First-principles data

RPBE molecular dynamics run on bare (111) face of Pt, one impact of a neutral 4 eV Xe atom, 45° off normal, 0 K slab, initial line of flight 0.89 and 1.11 Å from two outermost-layer Pt atoms (remark: not checked against measurements; one trajectory, not a mean) finished: greatest depth of the Xe (below the host's highest atom, negative above it) = -2.15 Å, greatest recoil energy of any of the slab's atoms = 0.62 eV